First-principles data

PBEsol gives Al3PdZr2 [R-3m, No. 166] a lowest optical phonon at the zone centre (negative if imaginary) of 115.2 cm⁻¹, a resistivity from phonons at 300 K (in the basal plane) of 69.02 μΩ cm, a resistivity from phonons at 300 K (along c) of 40.45 μΩ cm, an electron-phonon coupling constant λ of 0.424 and an electrons' mean free path at 300 K of 3.454 nm.
r2SCAN gives AuCdCs2I [P4/nmm, No. 129] (under 6 GPa) a lowest optical phonon at the zone centre (negative if imaginary) of 15.97 cm⁻¹.